Computed values

monoclinic ZrO2(11-1) on top of CdTe(100) | r²SCAN+rVV10 with HSE06 band edges | valence band offset of ZrO2 with respect to CdTe: -3.28 eV | conduction band offset of ZrO2 with respect to CdTe: 0.628 eV
CaSe(100) on top of RuSb2(110), lattice match 2 | r²SCAN+rVV10 with HSE06 band edges | valence band offset of CaSe with respect to RuSb2: -0.704 eV | conduction band offset of CaSe with respect to RuSb2: 1.62 eV